{"compound": "a free-standing (010) film of 6 cation layers cut from polar orthorhombic (Pca21) Hf0.5Zr0.5O2", "system": "polar axis c, Hf and Zr in alternate planes, at +1.5% biaxial strain, bare", "method": "r2SCAN+rVV10", "remark": "this method missed its lab check; it may have no barrier to the lower form; only metastable", "percentage change from bulk in the separation of cation layers 1 and 2 (labelled from the surface inwards, mean of upper and lower faces) [%]": -4.2, "percentage change from bulk in the separation of cation layers 2 and 3 (labelled from the surface inwards, mean of upper and lower faces) [%]": 0.4, "percentage change from bulk in the separation of cation layers 3 and 4 (labelled from the surface inwards, mean of upper and lower faces) [%]": -1.1}
{"compound": "isolated slab with 8 metal-atom layers built from bulk antipolar Pbca HfO2 in the (201) orientation", "system": "hkl relative to a 10.0 Å × 5.2 Å × 5.0 Å cell, unpassivated", "method": "r2SCAN+rVV10", "remark": "this method missed its lab check", "percentage change from bulk in the separation of cation layers 1 and 2 (labelled from the surface inwards, mean of upper and lower faces) [%]": -5.3, "percentage change from bulk in the separation of cation layers 2 and 3 (labelled from the surface inwards, mean of upper and lower faces) [%]": -0.5, "percentage change from bulk in the separation of cation layers 3 and 4 (labelled from the surface inwards, mean of upper and lower faces) [%]": 0.4, "percentage change from bulk in the separation of cation layers 4 and 5 (labelled from the surface inwards, mean of upper and lower faces) [%]": -1.3}